## underdense amorphous InGaZnO<sub>4</sub> of density 4.75 g/cm³, O atom (bonded to 2 In, 1 Ga and 1 Zn at 1.92 to 2.44 Å), defect-free, melt-quenched sample 5
LAK on r²SCAN geometries results
remark: such values missed their lab check; a learned potential made the glass
¹⁷O C_Q: -2.27 MHz